{"compound": "LiAg2Sc3O6", "space_group": "C2/m, no. 12", "method": "PBEsol", "remark": "doubtful", "directionally averaged hole effective mass (harmonic mean) [m_e]": 2.183}
{"compound": "BaMgNF", "space_group": "P4/nmm, no. 129", "method": "PET-MAD-S 1.6+D3(BJ) (machine-learned potential)", "volume per atom [Å^3/atom]": 16.7}
{"compound": "Sb2SnSe5", "space_group": "P1", "system": "-1.6% biaxial strain in the (001) plane", "method": "evGW@r2SCAN", "calculated E_gap [eV]": 2.53}
{"compound": "InGaTe2", "space_group": "I4/mcm", "system": "-1% uniaxial strain along [100]", "method": "HSE06", "E(ε) − E(0) [meV/atom]": 0.311, "tension-positive uniaxial stress [GPa]": -0.322}
{"compound": "Ti6InSn", "space_group": "P-6m2, no. 187", "method": "SCAN+rVV10", "DOS near E_F (about ±0.2 eV) [states/eV per atom]": 0.818}
{"compound": "SrLu2S2H4", "space_group": "I4/mmm, no. 139", "method": "HSE06", "heat of formation [eV atom⁻¹]": -1.23}
{"compound": "HfTiN2O", "space_group": "I4mm, no. 107", "method": "PBEsol", "minimum optical phonon frequency ω_min at the Γ point (imaginary modes negative) [cm^-1]": 174.1}
{"compound": "Pb2SnSe2Te", "space_group": "Immm, no. 71", "method": "PET-OMat-S (machine-learned potential)", "volume per atom [Å^3/atom]": 31.0}
{"compound": "WS3", "space_group": "P4/ncc, no. 130", "method": "PBEsol", "heat of formation [eV atom⁻¹]": -0.35}
{"compound": "SnO2", "space_group": "Pnma", "experiment": "SnO2 (P42/mnm): band gap = 3.5 eV (n-type electrode)", "method": "HSE06", "calculated E_gap [eV]": 2.82}
{"compound": "Ti2IrSi3", "space_group": "P4/mmm, no. 123", "method": "r2SCAN", "ρλ along the c-axis [10⁻¹⁶ Ω m²]": 18.48}
{"compound": "Ba2EuCaMg2", "space_group": "I4/mmm, no. 139", "method": "PBEsol", "remark": "not the ground state", "DOS near E_F (about ±0.4 eV) [states/eV per atom]": 1.899, "spin polarization near the Fermi level [%]": 43.83, "Voigt–Reuss–Hill shear modulus [GPa]": 8.80, "polycrystalline Young's modulus (Hill) [GPa]": 22.21, "highest Gamma-point phonon wavenumber of the calculated cell [cm^-1]": 164.6, "max. atomic spin moment m_s [μ_B]": 7.035}
{"compound": "kesterite Cu2ZnGeS4", "method": "rev-vdW-DF2", "heat of formation [eV atom⁻¹]": -0.60}
{"compound": "cubic double perovskite Ba2ErTaO6", "method": "MACE-MPA-0 (machine-learned potential)", "heat of formation [eV atom⁻¹]": -3.34}
{"compound": "KNaTiF6", "space_group": "P312, no. 149", "method": "r2SCAN+SOC", "heat of formation [eV atom⁻¹]": -3.48}
{"compound": "Ru2RhNi", "space_group": "P2/m", "method": "PBEsol", "heat of formation [eV atom⁻¹]": 0.14}